First-principles data

Formula & Space group & Case & Theory & Remark & Result \\
\hline
tantalum titanium vanadium silicide (Ta$_{2}$TiVSi$_{4}$) & Pmm2 & - & PBEsol & - & density of states within about 0.2 eV of the Fermi energy 0.486 states/eV per atom; G$_{H}$ 66.92 GPa; VRH Young's modulus 178.4 GPa; Poisson's ratio ν$_{H}$ in the Hill approximation 0.333; isotropic aggregate V$_{P}$ 5.746 km/s; polycrystalline shear wave velocity 2.875 km/s \\
Pt2CuB & P-3m1 & - & PBEsol & - & density of states within about 0.2 eV of the Fermi energy 0.210 states/eV per atom; average electron speed at the Fermi level 7.206 10⁵ m/s; G$_{H}$ 40.73 GPa; VRH Young's modulus 114.5 GPa; elastic constant C$_{11}$ 235.7 GPa; elastic constant C$_{12}$ 170.4 GPa \\
Bi$_{3}$Sb$_{2}$Se & P-3m1 & on the lattice of Bi3Sb2Te & SCAN & - & density of states within about 0.2 eV of the Fermi energy 0.624 states/eV per atom \\
Sn$_{3}$Si$_{4}$C$_{3}$ & R3m & +2% biaxial strain in the (0001) plane & AM05 & doubtful & density of states within about 0.2 eV of the Fermi energy 0.147 states/eV per atom \\
La3YBi4 & Cmmm & +6.75% shear strain between [100] and [001] & r2SCAN & - & density of states within about 0.2 eV of the Fermi energy 0.091 states/eV per atom; strain energy per atom 27.98 meV atom⁻¹; shear stress 3.757 GPa \\
strontium copper silicide (SrCuSi) & I4$_{1}$md & - & MS0 & - & density of states within about 0.2 eV of the Fermi energy 0.472 states/eV per atom \\
Mg2Si & P-62m & - & PBEsol & - & density of states within about 0.2 eV of the Fermi energy 0.244 states/eV per atom \\
magnesium scandium gold silicide (MgScAu$_{2}$Si$_{2}$) & P-6m2 & - & PBEsol & - & density of states within about 0.2 eV of the Fermi energy 0.329 states/eV per atom; G$_{H}$ 59.16 GPa; VRH Young's modulus 151.3 GPa; elastic constant C$_{11}$ 225.8 GPa; elastic constant C$_{12}$ 98.24 GPa; elastic constant C$_{13}$ 66.58 GPa \\
zirconium hafnium nitride (Zr$_{2}$HfN) & P6$_{3}$/mmc & - & HSEsol & - & density of states within about 0.2 eV of the Fermi energy 0.635 states/eV per atom \\
Ta$_{5}$Cr intermetallic & C2/m & -2% uniaxial strain along [001] & HSEsol & - & density of states within about 0.2 eV of the Fermi energy 0.878 states/eV per atom; strain energy per atom 4.058 meV atom⁻¹; σ (uniaxial, tension positive) -3.745 GPa \\
MgAu$_{2}$Zn intermetallic & P4/mmm & - & TM & - & density of states within about 0.2 eV of the Fermi energy 0.248 states/eV per atom \\
LaAu$_{5}$Zn intermetallic & I-4m2 & - & LDA & - & density of states within about 0.2 eV of the Fermi energy 0.402 states/eV per atom \\
calcium iridium ruthenium germanide (CaIrRuGe$_{2}$) & I-4m2 & - & optB88-vdW & - & density of states within about 0.2 eV of the Fermi energy 0.506 states/eV per atom \\
Pt3Ag2Cu & P-3m1 & -1% uniaxial strain along [11-20] & r2SCAN & - & density of states within about 0.2 eV of the Fermi energy 0.390 states/eV per atom; strain energy per atom 1.154 meV atom⁻¹; σ (uniaxial, tension positive) -2.538 GPa \\
Ir$_{3}$PtGa$_{4}$ intermetallic & P4/mmm & - & optB88-vdW & - & density of states within about 0.2 eV of the Fermi energy 0.244 states/eV per atom \\
RhPtAl2 & Fm-3m & - & mBEEF & - & density of states within about 0.2 eV of the Fermi energy 0.619 states/eV per atom; average electron speed at the Fermi level 4.962 10⁵ m/s; energy relative to the I4/mmm phase 31.68 meV atom⁻¹ \\
tungsten nitride (W$_{3}$N$_{2}$) & R-3c & - & r2SCAN & - & density of states within about 0.2 eV of the Fermi energy 0.453 states/eV per atom \\
HfTiMoZn intermetallic & F-43m & - & r2SCAN & - & density of states within about 0.2 eV of the Fermi energy 0.880 states/eV per atom; average electron speed at the Fermi level 3.351 10⁵ m/s; Drude plasma energy ħω_p averaged over directions 4.332 eV; orientationally averaged ρλ figure of merit 9.572 10⁻¹⁶ Ω m² \\
SrRhGa intermetallic & P4/nmm & +1.5% biaxial strain in the (001) plane, other dimensions held & PBEsol & - & density of states within about 0.2 eV of the Fermi energy 0.287 states/eV per atom; strain energy per atom 4.665 meV atom⁻¹; average in-plane normal stress (+ tensile, − compressive) 2.133 GPa \\
Al5N4Sb & I-4m2 & - & AM05 & - & density of states within about 0.2 eV of the Fermi energy 0.234 states/eV per atom \\
yttrium gold aluminum silicide (Y$_{3}$AuAl$_{3}$Si$_{2}$) & P-62m & - & LDA & - & density of states within about 0.2 eV of the Fermi energy 0.502 states/eV per atom \\
RuNiAl$_{2}$ intermetallic & Fm-3m & - & PBEsol & - & density of states within about 0.2 eV of the Fermi energy 0.403 states/eV per atom; average electron speed at the Fermi level 4.492 10⁵ m/s; G$_{H}$ 92.58 GPa; VRH Young's modulus 239.9 GPa; elastic constant C$_{11}$ 275.8 GPa; elastic constant C$_{12}$ 155.9 GPa \\
D022 NbAl$_{3}$ & - & -2.4% biaxial strain in the (110) plane & SCAN+rVV10 & - & density of states within about 0.2 eV of the Fermi energy 0.136 states/eV per atom; strain energy per atom 20.72 meV atom⁻¹; average in-plane normal stress (+ tensile, − compressive) -9.157 GPa \\
VTiSiC$_{3}$ & P3m1 & - & r2SCAN & - & density of states within about 0.2 eV of the Fermi energy 0.398 states/eV per atom \\